DFT results

MACE-MPA-0 (machine-learned potential) gives trigonal Sr-Mg-Cu-Bi compound SrMgCuBi₂ [P3m1] a wavenumber of the lowest-lying optical phonon at the Brillouin zone centre (negative if imaginary) of 34.68 cm^-1.

LDA predicts that monoclinic GeSiO₄ [C2] ((001) in-plane biaxial strain of +1.6%, no out-of-plane cell relaxation) has a nearest-neighbor distance averaged over all atoms of 1.641 Å, a shortest Si–neighbor distance in the first coordination shell of 1.604 Å and a longest Si bond length in the first coordination shell of 1.627 Å.

MACE-MPA-0 (machine-learned potential) gives orthorhombic Ti-Ta-Nb-Ru compound TiTaNb₂Ru₄ [Amm2] (under 2 GPa pressure) a V/N of 15.6 Å3/atom.

LDA predicts that CdZnSSe [R3m] has a V/N of 22.8 Å3/atom.

PBE predicts that VWSe2Te2 [P-6m2] has a magnetic moment per atom of 0.14 μB per atom.

PBE predicts that TiSi [R-3m] has a D_calc of 4.171 g/cc, a nearest-neighbor distance averaged over all atoms of 2.704 Å, a lattice parameter a of 2.854 Å, a lattice parameter c of 12.86 Å and a mean Si-site bond distance (CN = 12) of 2.779 Å. When TiSi (orthorhombic, Pnma) is measured, the density is 4.24 g/cm³.

MACE-MPA-0 (machine-learned potential) gives rhombohedral TiTaCSi [R3m] a G_VRH of 60.46 GPa, an E_Hill of 161.7 GPa, a second-order elastic constant C11 of 291.0 GPa, a second-order elastic constant C12 of 137.0 GPa, a second-order elastic constant C13 of 121.0 GPa and a second-order elastic constant C33 of 190.9 GPa.

SevenNet-l3i5 (machine-learned potential) predicts that Si5C7 [Cm] (-0.5% biaxial strain in the (010) plane) has a V/N of 10.8 Å3/atom.

r2SCAN gives trigonal Ti₄S₂Se₃Te₃ [P3m1] (remark: doubtful: it includes the strain energy of another functional's geometry) a formation energy from the elements of -1.05 eV/atom.

PBE+U gives orthorhombic Gd-Ag-Zn-Ga compound Gd₃Ag₂ZnGa₈ [Immm] a maximum local spin moment of 6.970 μ_B.

LDA gives hexagonal strontium chromium nitride Sr₃CrN₃ [P6₃/m] (under uniaxial strain of +3% in the [0001] direction) an electronic density of states near the Fermi level (within about 0.4 eV) of 0.316 states/eV per atom.

PET-OMat-S (machine-learned potential) predicts that trigonal indium aluminum arsenide In₂AlAs₃ [P-3m1] has a G_VRH of 21.15 GPa, an E_Hill of 56.99 GPa, a second-order elastic constant C11 of 89.97 GPa, a second-order elastic constant C12 of 44.28 GPa, a second-order elastic constant C13 of 50.73 GPa and a second-order elastic constant C33 of 89.68 GPa.

PBE gives PtNi3Ge4 [P21/m] a V/N of 14.6 Å3/atom.

PBE+D4 predicts that rhombohedral indium gallium aluminum antimonide InGa₄Al₃Sb₈ [R3m] has a V/N of 29.8 Å3/atom.

SevenNet-l3i5 (machine-learned potential) gives orthorhombic Zr₂NbSiO₈ [Cmmm] a K_0 of 211 GPa.

PBEsol predicts that tetragonal tungsten germanide W₅Ge₃ [I4/mcm] has a formation energy from the elements of 0.13 eV/atom.